First-principles data

DFT-r2SCAN predicts that Zn6S5Se(1 0 0) surface (No. 5) (5.7 Å slab) has a calculated smallest direct gap of 2.703 eV.
DFT-PBEsol gives KNaCu2Te2 (P-3m1) a calculated smallest direct gap of 0.641 eV.
DFT-HSE06 gives the (0 1 0) surface plane of lutetium tungsten oxide (LuWO4) (No. 13) (11.0 Å slab) (remark: doubtful) a calculated smallest direct gap of 0.596 eV.
rev-vdW-DF2 predicts that a two-dimensional (2D) nanosheet of γ-H4NBr (1-layer slab) has a calculated smallest direct gap of 4.722 eV.